## RbNbO3 (P-1)
DFT (r2SCAN) results
net magnetic moment: 0.00 μB per atom

## AgIr2S4 (Fd-3m), wavelength: 555, thickness: 200
DFT-PBEsol results
redness a*: 1
yellowness b*: -8
chroma C*: 8
share of sunlight that a flat surface absorbs: 64 %
transmittance of daylight through a film 200 nm thick: 1 %
width of the hyperbolic range of photon energy: 0.00 eV

## LiAgAs2Te4 (C2/m)
hybrid DFT (HSE06) results
calculated band gap: 0.81 eV

## LaGeSi (P-3m1)
DFT (LDA) results
net magnetic moment: 0.00 μB per atom

## SnP2S6 (R3)
a calculation of effective masses (r2SCAN on HSE06's structure, without spin-orbit coupling) results
remark: or more
hole mass in the heaviest direction: 50 mₑ

## SrSnS2 (Pm)
r2SCAN+rVV10 results
greatest mass of either carrier in any direction: 1.75 mₑ

## NaLaCu2Sb2 (P-3m1)
DFT (r2SCAN) results
calculated band gap: 0.00 eV

## Cs2LiLaI6 (P21/c)
r2SCAN+rVV10 results
volume: 43.8 Å³ per atom